Calculated properties

## Nb$_{2}$Cr$_{3}$Co in R$\bar{3}$m, neutral Co antisite on the Nb site, cell size N$_{atoms}$ = 24
TM results
density of states N(E) averaged over approximately E$_{F}$ ± 0.4 eV: 1.164 states/eV per atom
spin polarization near E$_{F}$: -2.08 %
total spin moment m$_{s}$ of the cell: 7.377 μB
largest local spin magnetic moment μ$_{spin}$: 1.360 μB

## MnFe14Zn in Cmmm, neutral Fe vacancy (site 1 of 6), 32-atom cell
r2SCAN results
density of states N(E) averaged over approximately E$_{F}$ ± 0.4 eV: 0.702 states/eV per atom
spin polarization near E$_{F}$: -55.62 %
total spin moment m$_{s}$ of the cell: 78.09 μB
largest local spin magnetic moment μ$_{spin}$: 3.374 μB